| compound | symmetry | method | ΔE$_{f}$ [eV atom⁻¹] |
|---|---|---|---|
| monoclinic ordered Sb$_{2}$S$_{1.5}$Te$_{1.5}$ | C2/m, no. 12 | r2SCAN+D3(BJ) | -0.18 |